First-principles data

Task: estimate the HSE06 ΔSCF on r2SCAN+rVV10 geometries result for an F atom (bonded to W) of intact adsorbed WF6 on hydroxyl-terminated α-Al2O3(0001) at a bridging OH coverage of 15.3 nm⁻² (coverage = 0.73/nm2) (remark: its lab check passed, but had no case like this; a bond of the surface opens; less sure, as electrons probably drifted into a level that the hole pulls down).
Answer: F 1s binding energy (referenced to the vacuum level of the adsorbate-free surface, calibrated to one measured line) 690.09 eV